First-principles data

- amorphous HfO2 surface model (OH coverage = 6.7 nm⁻²), band of the umbrella of CH3 bonded to Si (3 modes per cell) at the reacting site after the step O-H* + SiMe3(NMe2) → O-SiMe3* + HNMe2, 1.2 nm² surface cell: rev-vdW-DF2 (remark: not checked against measurements; one small patch, and a learned potential made the glass; the product may have lower forms) surface-normal component of the infrared intensity per cell 30 km/mol
- low quartz (SiO2), (Ge_Si–S_O) defect complex, charge -1, spin 1/2, about C1 symmetry, nucleus: O with 1 Si at 1.58 Å and 1 Ge at 1.82 Å, 1.82 Å from the atom with the most spin: r2SCAN on HSE06 geometries (remark: a lower, rearranged state exists) ¹⁷O quadrupolar coupling constant CQ -5.69 MHz, site spin magnetisation (Voronoi-cell integration) 0.014 electrons
- beta-Ga2O3, (Zn_Ga–H_i) defect complex, on Ga bonded to 4 O at 1.84 Å on average, magnetization 1 μB per cell at charge +1 and 0 μB per cell at charge 0: DFT-r2SCAN (remark: the host also self-traps holes; from an extrapolated curve; such barriers missed their lab check, and real ones can be far lower) classical barrier for hole capture at charge state 0 (configuration-coordinate diagram) 0.16 eV, ΔEb for h⁺ capture (Marcus), initial charge state 0 0.18 eV
- carbon substituting for silicon with added fluorine close to the interface of SiO2 with the (0001) and (000-1) faces of 4H-SiC, 0.8 Å into the 4H-SiC from its (0001) silicon-face interface with SiO2 (interface 1): DFT-HSE06 (remark: one site in one model; includes a wider rearrangement of the stack; not checked against measurements) energy gained on binding a free F atom with the Fermi level at the top of the 4H-SiC valence band 5.41 eV
- bare non-crystalline Al2O3, W atom (in F5W; bonded to 5 F, and to 2 O of the surface) of reacted WF6 (split into F5W (on Al and O) and F (on Al)), areal coverage of 0.90 per square nanometer: r2SCAN on r2SCAN+rVV10 geometries (remark: one small patch, and a learned potential made the glass; other products may be lower) ground-state partial charge on W from Bader analysis 3.29 e
- cubic BN (F-43m), (C_B–C_N) defect complex, lowest-energy configuration for each charge state: DFT-r2SCAN (remark: not checked against measurements) P_min (q = 0), lowest principal value of the elastic dipole tensor Pij (P > 0 for expansion) 0.5 eV, P2 (q = 0), elastic dipole tensor eigenvalue with P1 ≤ P2 ≤ P3 (positive for expansion) 0.8 eV, maximum eigenvalue of the elastic dipole tensor Pij for q = 0 (positive = expansive) 0.8 eV
- bare (001) surface of C54-TiSi2, Si atom (bonded to 2 H, and to 2 Si and Ti of the surface) of intact adsorbed SiH2, areal coverage of 0.64 per square nanometer: PBEsol ΔSCF on r2SCAN+rVV10 geometries (remark: its lab check passed, but had no case like this; the thin slab distorts; the surface is metastable, as it has a lower form) EB(Si 2p3/2) (EF = 0, calibrated to one experimental line) 99.81 eV, ΔEB(Si 2p3/2) relative to the substrate line 0.66 eV
- aqueous cleavage of the Si-N bond of SiCl(OH)2-NHSiH3 (a cluster model of nitride with leftover Cl) by OH⁻ with N(CH3)4⁺, 1 M pre-complexed etchant, +3 explicit H2O, associative route: PBE0-D3(BJ)/SMD//B3LYP-D4 (remark: this method missed its lab check) G(reactant complex) − G(separated reactants) at 25 °C -35.5 kJ mol⁻¹, Gibbs free energy of the first transition state (Si-O bond formation and H transfer) relative to the separated reactants at 25 °C 28.3 kJ mol⁻¹, Gibbs free energy of the first intermediate (adduct) relative to the separated reactants at 25 °C -26.0 kJ mol⁻¹, ΔG(separated reactants → TS2) at 25 °C (H transfer) 33.9 kJ mol⁻¹, Gibbs free energy of the second intermediate (adduct) relative to the separated reactants at 25 °C 7.5 kJ mol⁻¹, Gibbs energy ΔG of the Si–N bond-breaking transition state TS3 at 25 °C referenced to infinitely separated reactants 13.9 kJ mol⁻¹